Computed values

When Hg4SSeTe2 (I-42m) (ε_[110] = -1.2%, uniaxial) is calculated with PBEsol, the strain energy E_s is 0.566 meV per atom and the σ_uniaxial (tensile > 0) is -0.498 GPa.